Simulation summary

Within DFT-r2SCAN, As2RbRu2 in I4/mmm is found to have a formation energy of -0.48 eV per atom.
Within r2SCAN+U, NaMnFeO3 in C222 is found to have a density of 3.82 g/cm³ and an energy above competing phases of 44 meV/atom.